Simulation summary

crystal & case & method & remark & result \\
\hline
HfO$_2$ (amorphous, 6.7 surface F per nm²) & tricarbonyl(trimethylenemethane)ruthenium adsorbed on a full inhibitor layer of aniline (bound by aniline → aniline*; 3.3 per nm²), less one molecule per cell,, 1.19 nm² cell & transition-state theory on ωB97M-V//r²SCAN+rVV10 & not checked against measurements; one patch of a glass that a learned potential made; the slab has a lower form; with estimated vibrations & Arrhenius activation energy for molecular desorption (250 °C) 0.64 eV; common logarithm of k$_{des}$ in s⁻¹ for the molecularly adsorbed species leaving intact at 150 °C 9.9; common logarithm of k$_{des}$ in s⁻¹ for the molecularly adsorbed species leaving intact at 250 °C 11.4; common logarithm of k$_{des}$ in s⁻¹ for the molecularly adsorbed species leaving intact at 350 °C 12.4 \\
TiN(111), with a full layer of O in the places of the next N, and H on one O in three & bis(acetylacetonato)dicarbonylruthenium adsorbed, 1.62 nm² cell & RPBE//r²SCAN+rVV10 & not checked against measurements & non-dissociative adsorption energy (negative if bound) 1.09 eV \\
bare Cu(111) & reaction [C2H3O2]* + HfCp2Me2 → Me* + [C2H3O2]Hf(C5H5)2Me* (HfCp2Me2 = bis(cyclopentadienyl)dimethylhafnium) at a full inhibitor layer of acetic acid (bound by AcOH → C2H3O2* + ½ H2; 6.7 per nm²), 1.48 nm² cell, gas at 10 Pa & transition-state theory on rev-vdW-DF2//r²SCAN+rVV10 & not checked against measurements; with estimated vibrations & activation energy of the reaction from the adsorbed state, from the local Arrhenius slope at 250 °C 1.95 eV; log10 of the surface reaction rate constant relative to the adsorbed state, k in s⁻¹, T = 250 °C -6.8; log10 of the reactive sticking coefficient at 250 °C -22.0 \\
amorphous SiO$_2$ with 4.1 OH/nm² & reaction O-H* + CoCp(CO)2 → O-Co(CO)2* + CpH (CoCp(CO)2 = dicarbonyl(cyclopentadienyl)cobalt) at a full inhibitor layer of (dimethylamino)trimethylsilane (bound by SiMe3(NMe2) + H* → SiC3H9* + C2H7N; 2.8 per nm²), less one molecule per cell,, 1.45 nm² cell & optB88-vdW//r²SCAN+rVV10 & not checked against measurements; one patch of a glass that a learned potential made; the slab has a lower form & TS energy relative to separated reactants 1.34 eV; activation barrier from the adsorbed state 2.18 eV; ΔE$_{TS}$, inhibited minus uninhibited surface, each at its best site 0.54 eV; reaction energy before product desorption, relative to the separated reactants 0.51 eV; E(separated products) − E(separated reactants) 1.53 eV \\
tungsten (110) surface with an ordered (2×1) oxygen adlayer in three-fold hollows at half-monolayer coverage & reaction HfCl4 → HfCl3* + Cl* at a full inhibitor layer of butanethiol (bound by BuSH → C4H9S* + ½ H2; 5.3 per nm²), 1.70 nm² cell, gas at 10 Pa & transition-state theory on rev-vdW-DF2//r²SCAN+rVV10 & not checked against measurements; from a constrained structure, not a true saddle; with estimated vibrations & log10 of the surface reaction rate constant relative to the adsorbed state, k in s⁻¹, T = 250 °C -34.7 \\
pristine Ru(0001) & reaction [C2H3O2]* + Ru(acac)2(CO)2 → [C2H3O2]Ru(acac)2(CO)* + CO (Ru(acac)2(CO)2 = bis(acetylacetonato)dicarbonylruthenium) at a full inhibitor layer of acetic acid (bound by AcOH → C2H3O2* + ½ H2; 7.6 per nm²), less one molecule per cell,, 1.57 nm² cell & rev-vdW-DF2//r²SCAN+rVV10 & not checked against measurements; an unconfirmed saddle; the top may be a constrained point on the way into the layer & TS energy relative to separated reactants 2.30 eV; activation barrier from the adsorbed state 3.06 eV \\